First-principles data

amorphous InGaZnO4 (a-InGaZnO4), O atom (bonded to 2 In and 1 Ga; 3.86 Å from the defect) at an O vacancy holding two H (charge +2; as one H on metal and a hydroxyl; the missing O was bonded to 2 Ga and 1 Zn; nearest metals Ga at 1.8 Å, Ga at 1.9 Å, Zn at 2.5 Å, Zn at 3.9 Å and Ga at 3.9 Å) / DFT-r2SCAN (remark: not checked against measurements; a learned potential made the glass; without the cell's charged background, about 0.2 eV higher per unit of positive charge; with the core hole its sign may differ) / initial-state contribution to the O 1s binding energy shift from the average over O atoms in the defect-free film: -0.08 eV / O 1s BE shift (initial state only, same atom, defective minus pristine): -0.02 eV